We ran r²SCAN with HSE06 band edges on an Yb-on-Ge substitution (Yb_Ge) in Be2Ge2AsP3 in C2 (remark: further charges may be stable) and found that its unpaired electron number in the q = -1 state is 1.